{"formula": "Cd3HgS2Se2", "sg": "R3m", "xc": "DFT (PBEsol)", "average volume per atom [Å³/atom]": 27}